{"formula": "CsP3Zn4", "sg": "P4/mmm", "case": "uniaxial ε_[001] = +2.4%, ε⊥ = 0", "xc": "TPSS", "calculated band gap [eV]": 0.28}
{"formula": "Br2CaZn", "sg": "R-3m", "xc": "PET-OMat-S (machine-learned potential)", "remark": "without LO-TO splitting", "top optical phonon [cm-1]": 224}
{"formula": "CaCdSe2", "sg": "R-3m", "xc": "LDA", "remark": "doubtful: it includes the strain energy of another functional's geometry", "energy of formation [eV/atom]": -1.22}
{"formula": "K4CdAs2", "sg": "R-3m", "case": "at 6 GPa", "xc": "optB88-vdW", "calculated band gap [eV]": 1.00}
{"formula": "Pb2SSe", "sg": "C2/m", "case": "-3% biaxial strain in the (001) plane, other dimensions held", "xc": "PET-OMAD-S (machine-learned potential)", "lowest optical phonon at the zone centre (negative if imaginary) [cm⁻¹]": 46.25}
{"formula": "chalcopyrite silver aluminum diselenide", "xc": "r²SCAN+D3(BJ)", "remark": "doubtful: it includes the strain energy of another functional's geometry", "energy of formation [eV/atom]": -0.71}
{"formula": "AlP", "sg": "P42/mnm", "case": "+1.5% biaxial strain in the (100) plane, other dimensions held", "xc": "GFN1-xTB (tight binding)", "energy relative to the unstrained cell [meV/atom]": 4.326, "mean in-plane stress, positive in tension [GPa]": 2.054}
{"formula": "As2EuNiV", "sg": "I-4m2", "xc": "r2SCAN", "volume [Å³/atom]": 18.9}